DFT results

FeBe2 (P63/mmc), (0001) surface by DFT (r2SCAN) => adsorption energy of whole N2 in r2SCAN -0.65 eV
BaCaZn (P4/nmm), (001) surface by DFT (r2SCAN) => adsorption energy of whole N2 in r2SCAN -0.89 eV